[HSE06 on r²SCAN geometries] P-site-doped InP (F-43m) with 6.1×10²⁰ S atoms per cm³ (3.12% of that sublattice), non-SOC calculation, ordered array of charge-neutral dopants, undoped r2SCAN+rVV10 cell parameters (remark: this method missed its lab check): theoretical change in Eg on adding as many electrons to the undoped host in jellium = -0.034 eV
[LAK on r²SCAN+rVV10 geometries] 2H-WS2 (P63/mmc) with Ta on 3.12% of the W sites (5.7×10²⁰ cm⁻³), bulk layered crystal, periodic array of neutral dopants, at the undoped r2SCAN+rVV10 lattice, no spin-orbit coupling (remark: the same calculation in HSE06 missed its lab check): theoretical band gap change of the undoped host at the same hole concentration in a jellium background = 0.003 eV, hole optical mass in the jellium-doped pure host at equal carrier density = 0.744 mₑ, ħω_p (unscreened, undoped host with jellium background, equal hole density) = 1.03 eV